First-principles data

According to HSE06 hybrid DFT, Sc2TiO [P63/mmc] has a density of states within about 0.2 eV of the Fermi level of 0.572 states/eV per atom.

At the GGA-PBEsol level, hexagonal FeMn5 [No. 189] (+1.12% [11-20]/[1-100] shear strain) shows a density of states within about 0.2 eV of the Fermi level of 1.236 states/eV per atom, an energy relative to the unstrained cell of 0.598 meV/atom and a shear stress of 1.612 GPa.